First-principles data

1. amorphous form of InGaZnO₄, O atom (bonded to 1 In and 3 Zn; 3.33 Å from the defect) at an O vacancy (charge 0; the missing O was bonded to 1 In and 3 Zn; nearest metals Zn at 1.6 Å, In at 1.7 Å, Zn at 1.8 Å, Zn at 2.8 Å and Zn at 3.3 Å): r2SCAN (remark: not checked against measurements; a learned potential made the glass; includes a lasting rearrangement of the glass; with the core hole its sign may differ) initial-state O 1s core-level shift (CLS) from the mean O binding energy in the defect-free film 0.15 eV, initial-state oxygen 1s core-electron binding energy minus that of the same atom without the defect 0.04 eV